First-principles data

When BaCuBSe3 [C2/m] is calculated with r2SCAN meta-GGA, the electron effective mass is 0.44 mₑ. When orthorhombic Ga3NP2 [No. 44] (in the unit cell of Al3NP2) is calculated with r²SCAN+D3(BJ), the calculated min. direct gap is 0.762 eV.